tetragonal TaIrNiZn (No. 119) by r2SCAN -> density of states within about 0.2 eV of the Fermi level 0.301 states/eV per atom, mean Fermi velocity 2.349 10⁵ m/s, Drude plasma energy (mean over directions) 1.538 eV, Drude plasma energy (in the basal plane) 1.661 eV, resistivity times mean free path, ρλ (mean over directions) 85.04 10⁻¹⁶ Ω m², resistivity times mean free path, ρλ (in the basal plane) 83.79 10⁻¹⁶ Ω m²
rock-salt GaP (Fm-3m) by r2SCAN+SOC -> density of states within about 0.2 eV of the Fermi level 0.509 states/eV per atom, mean Fermi velocity 8.105 10⁵ m/s
trigonal PtSnTe3S (No. 156), +0.5% uniaxial strain parallel to [11-20] by r2SCAN+rVV10 -> density of states within about 0.2 eV of the Fermi level 0.349 states/eV per atom, energy relative to the unstrained cell 0.102 meV/atom, uniaxial stress, positive in tension 0.302 GPa
cubic TiWMoIr (No. 216) by PBEsol -> density of states within about 0.2 eV of the Fermi level 0.741 states/eV per atom, mean Fermi velocity 3.653 10⁵ m/s, shear modulus (Hill average) 122.0 GPa, Young's modulus (Hill average) 319.2 GPa, elastic constant C11 440.4 GPa, elastic constant C12 196.0 GPa
tetragonal IrPtCu2 (No. 99) by LDA -> density of states within about 0.2 eV of the Fermi level 0.950 states/eV per atom, mean Fermi velocity 3.294 10⁵ m/s
B19 WIr, -1.5% isotropic strain within the (010) plane by PBEsol -> density of states within about 0.2 eV of the Fermi level 0.589 states/eV per atom, mean Fermi velocity 5.970 10⁵ m/s, energy relative to the unstrained cell 16.52 meV/atom, mean in-plane stress, positive in tension -12.41 GPa
monoclinic Zr2CoSi2 (No. 12), -3% uniaxial strain parallel to [100] by r2SCAN+SOC -> density of states within about 0.2 eV of the Fermi level 0.629 states/eV per atom
cubic ZrRu3B (No. 221), in the TaRu3B lattice by r2SCAN+rVV10 -> density of states within about 0.2 eV of the Fermi level 0.414 states/eV per atom
trigonal Ga4N3As (No. 156), under biaxial strain of +3% in the (10-10) plane, other dimensions fixed by PBEsol -> density of states within about 0.2 eV of the Fermi level 0.130 states/eV per atom, mean in-plane stress, positive in tension 8.155 GPa
orthorhombic Al4NAs3 (No. 38), under biaxial strain of +3% in the (010) plane, other dimensions fixed by r2SCAN (remark: doubtful: the average over energy may be far from the value at the Fermi level itself, and can even change the other way) -> density of states within about 0.2 eV of the Fermi level 0.079 states/eV per atom
Ta4NbWC3 (P3m1) by HSE06 (remark: doubtful: the k-mesh, or the interpolation on it, may be too coarse) -> density of states within about 0.2 eV of the Fermi level 0.264 states/eV per atom
V2MoRe (F-43m), on the lattice of V2MoCr by vdW-DF-cx -> density of states within about 0.2 eV of the Fermi level 0.469 states/eV per atom, mean Fermi velocity 6.009 10⁵ m/s
TiRhCuGa (F-43m), +2.4% biaxial strain in the (111) plane, other dimensions held by PBEsol -> density of states within about 0.2 eV of the Fermi level 0.827 states/eV per atom, mean Fermi velocity 2.763 10⁵ m/s, energy relative to the unstrained cell 19.10 meV/atom, mean in-plane stress, positive in tension 8.762 GPa
tetragonal NbCuRhAl (No. 99) by LDA -> density of states within about 0.2 eV of the Fermi level 0.636 states/eV per atom, mean Fermi velocity 3.938 10⁵ m/s
tetragonal Ir2RhNi (No. 119) by r2SCAN -> density of states within about 0.2 eV of the Fermi level 1.169 states/eV per atom, mean Fermi velocity 3.712 10⁵ m/s
tetragonal TaPt3Zn2 (No. 123), in the VPt3Zn2 lattice by r2SCAN+D3(BJ)-ATM -> density of states within about 0.2 eV of the Fermi level 0.304 states/eV per atom